Simulation summary

| formula | case | method | remark | result |
|---|---|---|---|---|
| amorphous GaZnO_x (Ga/Zn = 1/1) | O atom (neighbours Ga at 1.88 Å (which has 5 O), Ga at 1.89 Å (4 O), Zn at 1.95 Å (5 O), Zn at 2.47 Å (5 O)), quenched sample no. 7, free of defects | r2SCAN ΔSCF | not checked against measurements; a learned potential made the glass | core-level O 1s binding-energy shift (relative to its element's mean in the defect-free film) -0.40 eV |
| a-Al₂O₃/β-Ga₂O₃(-201) | O atom (bonded to 4 Ga at 1.85 to 2.17 Å; 5.0 Å from the defect's centre; 3.4 Å into the β-Ga2O3 from the interface) at an O vacancy (charge 0; 3.1 Å into the β-Ga2O3 from the interface) in a stack | PBEsol ΔSCF on HSE06 geometries | atoms' shifts narrowly missed their lab check; one small model of the interface; the glass has partly ordered | core-level O 1s binding-energy shift (relative to the same atom without the defect) 0.03 eV; initial-state part of the O 1s shift (relative to the same atom without the defect) 0.02 eV; final-state (screening) part of the O 1s shift (relative to the same atom without the defect) 0.01 eV |
| α-cristobalite SiO₂(101) slab with single (Q3) silanols at a coverage of 4.9 nm⁻² | O atom (in CrHO3; bonded to H and Cr; accepting an H bond from O, donating an H bond to O) of the adsorbed product of the step O-CrO2Cl* + H2O → O-CrO2(OH)* + HCl (earlier: CrO2Cl2 binds at O-H and loses Cl as HCl), coverage 0.61 × 10¹⁴ cm⁻² | PBEsol ΔSCF on r2SCAN+rVV10 geometries | not checked against measurements; the product may have lower forms; less sure, as electrons probably drifted into a level that the hole pulls down | core-level O 1s binding-energy shift (relative to O bonded to Cr in gaseous CrO2Cl2) -0.95 eV |
| Ir(111) surface with a 1/4 ML (2×2) oxygen overlayer in fcc hollow sites | O atom (in C3CoNO4; bonded to N) of reacted Co(CO)3(NO) (split into C2CoNO3 (on Ir) and CO (on Ir and O)), coverage 0.98 × 10¹⁴ cm⁻² | RPBE ΔSCF on r2SCAN+rVV10 geometries | not checked against measurements; other products may be lower | core-level O 1s binding-energy shift (relative to O bonded to N in gaseous Co(CO)3(NO), after adding the adsorbate-free surface's work function) -3.61 eV |